Simulation summary

| compound | space group | method | result | experiment |
|---|---|---|---|---|
| Ho$_3$Si$_3$O$_{10}$F | P2$_1$/c | r²SCAN shifted to the HSE06 gap | refractive index n$_b$ at 589 nm 1.72; n(589 nm) at 5° from the a axis 1.73; n (λ = 589 nm, E nearly ⊥ ab) 1.75 | - |
| beta-MgSO$_4$ | - | r²SCAN shifted to the HSE06 gap | n$_a$(589 nm) 1.59; refractive index n$_b$ at 589 nm 1.61; index of refraction for c-polarized light (589 nm) 1.60 | MgSO4 (orthorhombic): refractive index 1.56 (at 589 nm, 298 K); MgSO4 (orthorhombic, Cmcm): refractive index 1.56 (at 589 nm, single value) |
| AgRhF$_7$ | Pnma | r²SCAN shifted to the HSE06 gap | n$_a$(589 nm) 3.38; refractive index n$_b$ at 589 nm 2.37; index of refraction for c-polarized light (589 nm) 2.81 | - |
| CuC10N3H9Cl2 | C2 | r²SCAN+rVV10 shifted to the HSE06 gap | n(589 nm) at 38° from the a axis 1.65; refractive index n$_b$ at 589 nm 1.98; refractive index (589 nm, 43° from c) 2.13 | - |
| C$_8$H$_8$Ag$_2$N$_6$O$_7$S | Cc | r²SCAN+rVV10 shifted to the HSE06 gap | n(589 nm) at 6° from the a axis 1.80; n (λ = 589 nm, E nearly ⊥ ab) 1.96; refractive index n$_b$ at 589 nm 2.01 | - |
| C$_{15}$H$_{12}$O$_4$ | P2$_1$ | r²SCAN+rVV10 shifted to the HSE06 gap | n(589 nm) at 45° from the a axis 1.86; refractive index n$_b$ at 589 nm 1.99; refractive index (589 nm, 35° from c) 2.04 | - |
| Na$_2$AgNbS$_4$ | I$\bar{4}$2m | r²SCAN shifted to the HSE06 gap | refractive index for 589 nm light polarised normal to the c axis 2.76; index of refraction for c-polarized light (589 nm) 2.85 | - |
| CsNa$_2$CuO$_2$ | I4/mmm | r²SCAN shifted to the HSE06 gap | refractive index for 589 nm light polarised normal to the c axis 1.91; index of refraction for c-polarized light (589 nm) 1.92 | - |
| NaCa$_2$MnBr$_8$ | P2/m | r²SCAN+U+rVV10 shifted to the HSE06 gap | n$_a$(589 nm) 1.74; index of refraction for c-polarized light (589 nm) 1.87; refractive index n$_b$ at 589 nm 2.03 | - |
| Sr$_2$ZrVO$_6$ | P$\bar{1}$ | r²SCAN+U shifted to the HSE06 gap | index of refraction at 589 nm along a principal axis tilted 25° from b 2.16; n(589 nm) at 9° from the a axis 2.20; n (λ = 589 nm, E nearly ⊥ ab) 2.23 | - |
| MnPtSbO6 | Pc | r²SCAN+U shifted to the HSE06 gap | n(589 nm) at 11° from the a axis 2.79; refractive index n$_b$ at 589 nm 3.14; refractive index (589 nm, 13° from c) 3.28 | - |
| AuAlS$_2$ | Ibam | r²SCAN+rVV10 shifted to the HSE06 gap | n$_a$(589 nm) 2.69; refractive index n$_b$ at 589 nm 2.45; index of refraction for c-polarized light (589 nm) 3.00 | - |
| BiCuS$_2$ | R$\bar{3}$m | r²SCAN+rVV10 shifted to the HSE06 gap | refractive index for 589 nm light polarised normal to the c axis 3.16; index of refraction for c-polarized light (589 nm) 3.19 | - |
| C$_7$H$_5$ClO$_3$ | P2$_1$/c | r²SCAN+rVV10 shifted to the HSE06 gap | n(589 nm) at 19° from the a axis 1.62; refractive index (589 nm, 24° from c) 1.95; refractive index n$_b$ at 589 nm 2.08 | - |
| LiTlS | P4/nmm | r²SCAN+rVV10 shifted to the HSE06 gap | refractive index for 589 nm light polarised normal to the c axis 3.08; index of refraction for c-polarized light (589 nm) 2.95 | - |
| BaCuCo$_2$F$_8$ | P$\bar{1}$ | r²SCAN+U shifted to the HSE06 gap | n(589 nm) at 32° from the a axis 1.48; index of refraction at 589 nm along a principal axis tilted 43° from b 1.55; refractive index (589 nm, 27° from c) 1.56 | - |
| C16H16CuN2S4 | P21/c | r²SCAN+rVV10 shifted to the HSE06 gap | refractive index (589 nm, 32° from c) 1.76; refractive index n$_b$ at 589 nm 2.00; n(589 nm) at 44° from the a axis 2.16 | - |
| Sr$_3$VN$_3$ | Cmcm | r²SCAN shifted to the HSE06 gap | n$_a$(589 nm) 2.63; refractive index n$_b$ at 589 nm 2.51; index of refraction for c-polarized light (589 nm) 4.09 | - |
| β-SbBr$_3$ | - | r²SCAN+rVV10 shifted to the HSE06 gap | n$_a$(589 nm) 2.21; refractive index n$_b$ at 589 nm 2.37; index of refraction for c-polarized light (589 nm) 2.29 | SbBr3 (phase not stated): refractive index 1.74 (at 589 nm, anisotropic crystal), refractive index 1.74 (at 589 nm) |
| C$_{15}$H$_{13}$ClO$_5$ | P$\bar{1}$ | r²SCAN+rVV10 shifted to the HSE06 gap | 589 nm index of refraction with vibration direction approximately normal to (100) 1.56; index of refraction at 589 nm along a principal axis tilted 24° from b 1.92; refractive index (589 nm, 33° from c) 2.17 | - |
| ordered Na$_{0.5}$Li$_{0.5}$O | P6$_3$/mmc | r²SCAN shifted to the HSE06 gap | refractive index for 589 nm light polarised normal to the c axis 1.50; index of refraction for c-polarized light (589 nm) 1.76 | - |
| K$_3$Mg$_2$CdCl$_9$ | P$\bar{3}$m1 | r²SCAN+rVV10 shifted to the HSE06 gap | refractive index for 589 nm light polarised normal to the c axis 1.70; index of refraction for c-polarized light (589 nm) 1.71 | - |
| orthorhombic CdK$_2$RbCl$_5$ | Immm | r²SCAN+rVV10 shifted to the HSE06 gap | n$_a$(589 nm) 1.65; refractive index n$_b$ at 589 nm 1.64; index of refraction for c-polarized light (589 nm) 1.65 | - |
| 6H-CdI$_2$ | P$\bar{3}$m1 | r²SCAN+rVV10 shifted to the HSE06 gap | refractive index for 589 nm light polarised normal to the c axis 2.35; index of refraction for c-polarized light (589 nm) 2.31 | CdI2 (phase not stated): refractive index 2.7 (at 600 nm) |